DFT results

At the DFT (PBEsol) level, the 8-formula-unit SrTiO3 perovskite supercell with 7 Hf substituted for Ti (unstressed P-1 structure, one quasi-random configuration, a ≤ b ≤ c in pseudocubic notation) (remark: the same calculation in PBEsol on the r2SCAN+rVV10 structure missed its lab check) shows an optical permittivity along a of 4.62, an optical permittivity along b of 4.64 and an optical permittivity along c of 4.65.
According to rev-vdW-DF2, formation of adsorbed CH3CHCH2 from Ni(CH2CHCH2)* and H*, leaving Ni*, on Al/Ni-terminated NiAl(110) (remark: this method missed its lab check; the saddle is only one stage's, and another may be higher; DFT didn't follow the whole path) has an activation barrier from the separately adsorbed reactants of 1.09 eV.
At the r²SCAN + a Boltzmann size-effect model level, C49 HfSi2 ((101) surface orientation, [10-1] transport direction, no grain boundaries, purely diffuse surface scattering) (remark: not checked against measurements; its bulk resistivity comes from a calculation that missed its lab check) shows a square-wire resistivity at 295 K (5 nm wide) of 39.1 μΩ cm, a square-wire resistivity at 295 K (10 nm wide) of 26.0 μΩ cm and a square-wire resistivity at 295 K (20 nm wide) of 19.3 μΩ cm.
At the LAK level, K2Cu5Te5 in Cmcm (crystal structure from r²SCAN, cell edges a, b, c in order of increasing length) (remark: without dispersion, so weakly bound layers or chains may lie too far apart) shows a mean Fermi velocity of 5.44 ×10⁵ m/s.
At the DFT (PBEsol) level, Pd_6 cluster on monolayer WSe2 (prior to any reaction with the substrate) (remark: the same calculation in r2SCAN+rVV10 missed its lab check) shows an energy of the heaped or upright form less the flat-lying form of 0.07 eV.
According to ωB97M-V without VV10//ωB97X-D3(BJ), gaseous Zn(NHMe)2 (name: bis(methylamido)zinc) has a dipole moment of 0.29 D.
According to RPBE, Mo-alloyed Ru(0001), with a top-layer Mo fraction of 0.25 (remark: the added element's arrangement is assumed) has a work function of 4.78 eV.
According to ωB97X-D3(BJ), gaseous As(SH)⁻ (doublet, anion of: (sulfanyl)arsenic) has a zero-point energy of 0.234 eV.
At the HSE06+D3(BJ)//r²SCAN+rVV10 level, a 2-atom Ir cluster on β-Si3N4(0001) with 6.0 Si-H and 6.0 NH per nm² (lowest energy found, reactions with the surface allowed) (remark: the same calculation in r2SCAN+rVV10 missed its lab check; it reacts with the surface, and a lower structure may well be missing) shows a binding energy per atom against isolated adatoms (positive if bound) of 0.89 eV and a binding energy per atom against free atoms (positive if bound) of 4.87 eV.
According to r²SCAN ΔSCF on r²SCAN+rVV10 geometries, a Hf atom (in C11H24HfN3; bonded to 3 N and 5 C, and to O of the surface) of reacted HfCp(NMe2)3 (turned into C11H24HfN3 (with H from the slab, on O)) on hydroxyl-covered anatase TiO2(001) with a terminal OH density of 4.7 × 10¹⁴ cm⁻² (surface concentration Γ = 0.78 nm⁻²) (remark: not checked against measurements; the real surface's full reconstruction is left out; other products may be lower; less sure for a transition metal in a compound) has a core-level Hf 4f7/2 binding-energy shift (relative to Hf bonded to 3 N and 5 C in gaseous HfCp(NMe2)3) of 0.44 eV, an initial-state part of the Hf 4f7/2 shift (relative to Hf bonded to 3 N and 5 C in gaseous HfCp(NMe2)3) of 1.34 eV and a final-state (screening) part of the Hf 4f7/2 shift (relative to Hf bonded to 3 N and 5 C in gaseous HfCp(NMe2)3) of -0.90 eV.
According to harmonic transition-state theory on optB88-vdW//rev-vdW-DF2, cleavage of nitrogen from surface-bound CH2N, with CH2 and N both staying adsorbed, on CoSi2(111) terminated by silicon (remark: the same calculation in rev-vdW-DF2 missed its lab check on barriers) has a log10 of the forward rate constant in s⁻¹ (200 °C) of -6.6, a log10 of the forward rate constant in s⁻¹ (300 °C) of -3.3 and a log10 of the forward rate constant in s⁻¹ (400 °C) of -0.9.
According to a collision-limit estimate on ωB97M-V//PBE0-D3(BJ), the gas-phase reaction Cu(iPr-amd) → Cu + iPr-amd (iPr-amd: N,N'-diisopropylacetamidinato) (remark: not checked against measurements) has a log10 of an upper bound on the high-pressure rate constant in s⁻¹ (200 °C) of -12.8, a log10 of an upper bound on the high-pressure rate constant in s⁻¹ (300 °C) of -7.6 and a log10 of an upper bound on the high-pressure rate constant in s⁻¹ (400 °C) of -4.0.
According to DFT (PBEsol), an isolated Ti adatom on the bare GaN(10-10) surface (prior to any reaction with the substrate) (remark: the same calculation in r2SCAN+rVV10 missed its lab check) has a binding energy against the free atom (positive if bound) of 4.96 eV.
According to PBEsol ΔSCF on r²SCAN geometries, Zr substituting for Hf complexed with a native O interstitial in baddeleyite-type HfO2 (charge +2, atom: Hf with 8 O at 2.04 to 2.27 Å, 2.3 Å from the defect) (remark: such values missed their lab check, which had only other elements; the frozen core may make Hf's shifts 10 to 20% too large) has a core-level Hf 4f binding-energy shift (relative to the perfect crystal) of 0.65 eV.
According to binary-encounter-Bethe (BEB) theory on Hartree-Fock orbitals with an ωB97M-V threshold, gaseous SnF(NH2) (name: amidofluorotin) (remark: not checked against measurements) has a peak total electron-impact ionization cross section of 7.11 Å² and an electron energy at the peak of the ionization cross section of 76 eV.
At the LAK on r²SCAN geometries level, an O atom (bonded to 1 In, 1 Ga and 1 Zn; 2.51 Å from the defect) at interstitial H (charge -1; as H on metal; nearest metals Zn at 1.7 Å, Ga at 1.7 Å, Zn at 2.9 Å, Zn at 3.0 Å and In at 3.3 Å) in amorphous InGaZnO_x (In/Ga/Zn molar ratio 1/1/2) (remark: such values missed their lab check; a learned potential made the glass; usually not the lowest form at this charge; includes a lasting rearrangement of the glass) shows a quadrupole coupling C_Q of ¹⁷O of 5.66 MHz.